DFT results

Task: estimate the r²SCAN+rVV10 result for KDySiSe4 in P21.
Answer: per-atom electron population of the occupied K(3p) states 6.0, barycentre of the filled part of the K 3p band referenced to the valence band edge E_v -13.25 eV, per-atom electron population of the occupied Dy(5d) states 1.8, per-atom electron population of the occupied Si(3p) states 2.3, per-atom electron population of the occupied Se(4p) states 4.7 and barycentre of the filled part of the Se 4p band referenced to the valence band edge E_v -1.90 eV

Q: What does r²SCAN give for Y2Ga3Al3 in Pmmm?
A: The per-atom electron population of the occupied Y(4d) states is 2.6, the band center ε_4d − E_F of occupied Y states is -2.60 eV, the per-atom electron population of the occupied Ga(4s) states is 1.1, the band center ε_4s − E_F of occupied Ga states is -6.37 eV, the per-atom electron population of the occupied Ga(4p) states is 2.0 and the band center ε_4p − E_F of occupied Ga states is -3.19 eV.